formula, symmetry, system, functional, remark, result
ordered HfS0.6SeTe0.4, P3m1, "neutral Se self-interstitial (Se_i), 45-atom cell", OFR2, -, density of states within about 0.4 eV of the Fermi level 0.256 states/eV per atom
CaAg2IrF8, P2/m, "neutral H interstitial defect (H_i), 36-atom cell", GGA-PBEsol, -, density of states within about 0.4 eV of the Fermi level 0.467 states/eV per atom; spin polarisation near the Fermi level -37.11 %; net spin moment of the cell 3.043 μB; largest spin moment on one atom 0.582 μB
ScCu4ZnAl2, P4/mmm, "neutral Cu vacancy (VCu), 32-atom cell", HSE, -, density of states within about 0.4 eV of the Fermi level 0.271 states/eV per atom
Y6FeSb2, P-62m, -, MS-B86bl, -, density of states within about 0.4 eV of the Fermi level 0.940 states/eV per atom; spin polarisation near the Fermi level 11.07 %; largest spin moment on one atom 2.057 μB
Co2In3, P-3m1, "substitutional Zn impurity at the Co site (ZnCo), 1 in 12", HSE12s, "doubtful: the cells may differ in a second way, such as a distortion that only some of them made, so their differences needn't come from the stated change", density of states within about 0.4 eV of the Fermi level 0.288 states/eV per atom; spin polarisation near the Fermi level -3.39 %; net spin moment of the cell 18.94 μB; largest spin moment on one atom 1.931 μB
ordered Zr0.875Ti0.125N, P4/mmm, "neutral N vacancy (VN) (site 3 of 4), 32-atom cell", HSE, -, density of states within about 0.4 eV of the Fermi level 0.319 states/eV per atom
La2Cu2O5, Pbam, -, LDA, -, density of states within about 0.4 eV of the Fermi level 0.252 states/eV per atom
Cu2In3, P-3m1, "Cd substituting for In (11-fold site), 1 in 18", GGA-PBEsol, -, density of states within about 0.4 eV of the Fermi level 0.343 states/eV per atom
CrNi6Sn, P4/mmm, "Nb substituting for Cr, 1 in 4", r²SCAN, -, density of states within about 0.4 eV of the Fermi level 0.914 states/eV per atom; spin polarisation near the Fermi level 31.45 %; net spin moment of the cell 7.441 μB; largest spin moment on one atom 2.614 μB
Mg3Sc4Cu, P4/mmm, "neutral Mg-on-Sc antisite (13-fold site), 32-atom cell", HSEsol, -, density of states within about 0.4 eV of the Fermi level 0.646 states/eV per atom
Nb4NiAs, P4/mcc, "neutral antisite As on the Ni sublattice (AsNi), 24-atom cell", GGA-PBEsol, -, density of states within about 0.4 eV of the Fermi level 0.810 states/eV per atom
Ti6BSb2, P-62m, -, LDA, -, density of states within about 0.4 eV of the Fermi level 0.707 states/eV per atom
HfPd14Al, P4/mmm, "neutral Pd vacancy (VPd) (site 5 of 5), 32-atom cell", MS-B86bl, -, density of states within about 0.4 eV of the Fermi level 0.951 states/eV per atom
Nb6MnAl, Pm-3, "neutral Al-on-Nb antisite, 32-atom cell", GGA-PBEsol, -, density of states within about 0.4 eV of the Fermi level 0.831 states/eV per atom; spin polarisation near the Fermi level -1.62 %; net spin moment of the cell 0.208 μB
HfNb2Sb, Cmcm, "Sn substituting for Sb, 12.5% Sn", GGA-PBEsol, -, density of states within about 0.4 eV of the Fermi level 0.735 states/eV per atom
Hf5N4, R-3m, "substitutional Ta impurity at the Hf site (TaHf) (site 1 of 3), 1 in 20", GGA-PBEsol, "doubtful: the average over energy may be far from the value at the Fermi level itself, and can even change the other way", density of states within about 0.4 eV of the Fermi level 0.431 states/eV per atom
Hf3Ge, P1, "substitutional Ga impurity at the Ge site (GaGe), 1 in 8", BEEF-vdW, -, density of states within about 0.4 eV of the Fermi level 0.902 states/eV per atom
BaMgAg, Pnma, -, WC, -, density of states within about 0.4 eV of the Fermi level 0.683 states/eV per atom
U4Re7Si6, Im-3m, "neutral Si vacancy (VSi), 34-atom cell", PBEsol+SOC, -, density of states within about 0.4 eV of the Fermi level 1.036 states/eV per atom
Hf2NiSi3, Fmmm, -, N12, -, density of states within about 0.4 eV of the Fermi level 0.264 states/eV per atom
YbMgSi, Pnma, "substitutional Ag impurity at the Mg site (AgMg), 1 in 8", r2SCAN+rVV10, -, density of states within about 0.4 eV of the Fermi level 4.925 states/eV per atom
MgAgCu2, I-4m2, -, vdW-DF3-opt1, -, density of states within about 0.4 eV of the Fermi level 0.300 states/eV per atom
Y4ZrN5, I4/m, "neutral Y vacancy (VY), 30-atom cell", GGA-PBEsol, -, density of states within about 0.4 eV of the Fermi level 0.068 states/eV per atom
Ta2W3S8Se2, P1, "V substituting for Ta (site 2 of 2), 1 in 4", HISS, "doubtful: the average over energy may be far from the value at the Fermi level itself, and can even change the other way", density of states within about 0.4 eV of the Fermi level 0.128 states/eV per atom
TaW2MoS8, P1, "neutral antisite S on the W sublattice (SW) (site 1 of 2), 24-atom cell", optPBE-vdW, -, density of states within about 0.4 eV of the Fermi level 0.180 states/eV per atom
ScAgGa, P-6m2, "neutral H interstitial, 36-atom cell", GGA-PBEsol, -, density of states within about 0.4 eV of the Fermi level 0.588 states/eV per atom
Sc2ZrIr9, P4/mmm, "neutral Ir vacancy (VIr) (site 3 of 4), 24-atom cell", r²SCAN, -, density of states within about 0.4 eV of the Fermi level 0.832 states/eV per atom
1T-NbTe2, -, "substitutional Bi impurity at the Nb site (BiNb), 11.1% Bi", rVV10, "doubtful: the cells may differ in a second way, such as a distortion that only some of them made, so their differences needn't come from the stated change", density of states within about 0.4 eV of the Fermi level 0.560 states/eV per atom
La2Ag2Al3, C2/m, -, HSE12s, -, density of states within about 0.4 eV of the Fermi level 0.533 states/eV per atom
Pt3Si, Pnma, "Zn substituting for Pt (site 2 of 2), 1 in 24", HSE12s, -, density of states within about 0.4 eV of the Fermi level 0.242 states/eV per atom
MgScZn3, P21/m, "neutral Sc self-interstitial (Sc_i), 40-atom cell", LDA, -, density of states within about 0.4 eV of the Fermi level 0.543 states/eV per atom
MgSnS2, Pmmm, "neutral S self-interstitial (S_i), 24-atom cell", LAK, -, density of states within about 0.4 eV of the Fermi level 0.006 states/eV per atom